When a slab model of the (110) surface of HfC (roughly 14 Å in thickness, outermost Hf sites occupied by Ta) is calculated with r2SCAN meta-GGA, the E_vac − E_F is 4.36 eV.

When a neutral missing zirconium atom (site 1 of 2) in monoclinic HfZr2TiO8 (space group Pm) (24-atom supercell, referenced to the pure elements) is calculated with r2SCAN meta-GGA (remark: doubtful: it includes the strain energy of another functional's geometry), the formation energy E_f is 15.14 eV.

We ran GFN1-xTB (tight binding) on monoclinic InGa2Al4PAs6 (space group Cm) and found that its compression modulus is 65 GPa.

When hexagonal YAuMg (space group P-62m) is calculated with r2SCAN meta-GGA, the ΔH_f is -0.47 eV per atom.

We ran DFT-LDA on a neutral missing titanium atom (site 2 of 2) in orthorhombic ordered Hf0.25Ti0.75O2 (space group Cmmm) (24-atom host supercell) (remark: doubtful: the moment doesn't fit the electron count, so bands are partly filled on this k-mesh) and found that its total spin moment m_s of the cell is 3.099 μB and its largest single-site spin moment (m_max) is 0.295 μB.

When the D0a TaNi3 (100) surface (film 4.2 angstroms in thickness) is calculated with vdW-DF-cx (remark: doubtful: it includes the strain energy of another functional's geometry), the surface energy σ is 2.98 J/m².

When monoclinic CaMgMn3O8 (space group Cm) is calculated with DFT (PBEsol), the ΔH_f is -2.20 eV per atom.

When the orthorhombic Nb6AsP5 (010) surface (space group Imm2) (film 15.1 angstroms in thickness) is calculated with DFT (PBEsol), the density of states within about 0.2 eV of the Fermi energy is 0.416 states/eV per atom.

When the rhombohedral NaSbSeTe (11-20) surface (space group R3m) (film 4.2 angstroms in thickness) is calculated with HSE06@PBE, the calculated E_g is 2.25 eV.

When the monoclinic NiCu5 (100) surface (space group C2/m) (film 11.4 angstroms in thickness) is calculated with DFT-LDA, the E_vac − E_F is 4.85 eV.

When orthorhombic Ni12Al2BiSb (space group Fmm2) is calculated with MACE-MPA-0 (machine-learned potential), the compression modulus is 164 GPa.

We ran DFT (PBEsol) on selenium substituting for phosphorus (site 2 of 4) in rhombohedral ordered In0.75Ga0.25P (space group R3m) (25% Se-doped) and found that its calculated E_gap (HOMO-LUMO) is 0.000 eV.

When hexagonal BaCl2 is calculated with DFT (PBEsol), the orientationally averaged electronic relative permittivity ε_r,∞ is 3.408, the mean long-wavelength refractive index is 1.846 and the birefringence Δn (n_e − n_o) is -0.025. Experiment gives BaCl2 (monoclinic) a refractive index of 1.7361 (single value).

We ran DFT (PBE) on the (0001) surface of dhcp Co (space group P63/mmc) (13.9 Å film) (remark: doubtful: it includes the strain energy of another functional's geometry) and found that its surface energy σ is 2.13 J/m². Experiment gives Co (phase not stated) a mean surface energy of 2.282 J/m² (high temperature, printed temperature unit doubtful).

We ran DFT (PBE) on a neutral Cl interstitial in rorisite (CaFCl) (space group P4/nmm) (48-atom cell) and found that its maximum atomic displacement in the host lattice is 0.600 Å.

When trigonal ordered Si0.25Ge0.75O2 (space group P3m1) is calculated with SCAN (remark: doubtful: it includes the strain energy of another functional's geometry), the ΔE_mix vs. P63/mmc SiO2 and P63/mmc GeO2 is 13.56 meV atom⁻¹.